DFT results

Crystal & Symmetry & Theory & Volume [Å³ per atom] \\
\hline
BaCrRuH$_6$ & Cc & r2SCAN & 11.4 \\
CaBi2SiO6 & P21/c & r2SCAN & 14.4 \\
Ba$_5$B$_{29}$O$_4$ & P2$_1$/c & r2SCAN & 10.8 \\
CrTiF8 & P-1 & r²SCAN+U+rVV10 & 12.8 \\
VBSeS$_3$ & P-1 & r²SCAN+rVV10 & 19.7 \\
Ti3MoN5 & P-6m2 & r2SCAN & 10.5 \\
Na$_2$W$_4$O$_{13}$ (sodium tetratungstate) & P-1 & r2SCAN & 13.8 \\
C$_3$N$_4$ (carbon nitride) & P6$_3$/m & r²SCAN+rVV10 & 6.1 \\
Mg2Mn2VO5 & Immm & r²SCAN+U & 10.1 \\
Ba$_2$Ag$_2$PbBi$_2$Te$_4$ & R-3m & r²SCANh & 36.6 \\
ThNI (thorium nitride iodide) & Pmmn & vdW-DF-cx & 29.8 \\
Zn3HfPN5 & Cm & r²SCAN+rVV10 & 11.0 \\